{"compound": "Li₆IrO₆", "space_group": "R-3", "method": "r2SCAN shifted to the HSE06 gap", "ordinary refractive index at 589 nm": 2.58, "refractive index n in the crystallographic c direction at λ = 589 nm": 2.50}
{"compound": "RaAg₂O₄", "space_group": "I4₁/a", "method": "r2SCAN shifted to the HSE06 gap", "ordinary refractive index at 589 nm": 2.60, "refractive index n in the crystallographic c direction at λ = 589 nm": 3.12}